Calculated properties

| compound | symmetry | theory | result | experimental value |
|---|---|---|---|---|
| BiGaO3 | Pm | DFT (r2SCAN) | calculated density 8.33 g/cc; cohesive energy 4.40 eV/atom | - |
| ThGeTe | I4/mmm | DFT (r2SCAN) | calculated density 8.71 g/cc; cohesive energy 5.16 eV/atom; DOS at the Fermi level 0.20 per eV per atom | ThGeTe (tetragonal): density 8.97 g/cm³ (powder, X-ray density) |
| La4Pt2Au | Fdd2 | DFT (r2SCAN) | calculated density 9.61 g/cc; formation energy ΔE_cp relative to the most competing phases 24 meV atom⁻¹; cohesive energy 5.35 eV/atom; DOS at the Fermi level 1.13 per eV per atom | - |
| YZrCN | P4/mmm | DFT (r2SCAN) | calculated density 6.18 g/cc; cohesive energy 6.93 eV/atom; DOS at the Fermi level 0.071 per eV per atom | - |
| LiYMo2O8 | P-1 | DFT (r2SCAN) | calculated density 4.44 g/cc; formation energy ΔE_cp relative to the most competing phases 1 meV atom⁻¹; cohesive energy 5.91 eV/atom | LiYMo2O8 (scheelite, I41/a): density 4.67 g/cm³ (single crystal) |
| Na2BaPt | Cmcm | DFT (r2SCAN) | calculated density 4.56 g/cc; formation energy ΔE_cp relative to the most competing phases 54 meV atom⁻¹; cohesive energy 2.86 eV/atom; DOS at the Fermi level 0.28 per eV per atom | - |
| CsNiCrI6 | F-43m | r2SCAN+rVV10 | calculated density 4.90 g/cc; formation energy ΔE_cp relative to the most competing phases 246 meV atom⁻¹; cohesive energy 2.58 eV/atom; DOS at the Fermi level 0.35 per eV per atom | - |
| Ti2Tc | I4/mmm | DFT-PBEsol | calculated density 7.03 g/cc; DOS at the Fermi level 1.40 per eV per atom | - |
| Si6ICl2 | C2/m | r2SCAN+rVV10 | calculated density 2.72 g/cc; formation energy ΔE_cp relative to the most competing phases 62 meV atom⁻¹; cohesive energy 4.08 eV/atom | - |
| sodium scandium tetrafluoride (NaScF4) | P4/nbm | DFT (r2SCAN) | calculated density 3.37 g/cc; cohesive energy 5.26 eV/atom | - |
| CoCuSi2 | Fm-3m | r2SCAN+rVV10 | calculated density 6.64 g/cc; formation energy ΔE_cp relative to the most competing phases 396 meV atom⁻¹; cohesive energy 4.62 eV/atom; DOS at the Fermi level 0.19 per eV per atom | - |
| ScCuZnGa | F-43m | DFT (r2SCAN) | calculated density 6.63 g/cc; cohesive energy 3.38 eV/atom; DOS at the Fermi level 0.334 per eV per atom | - |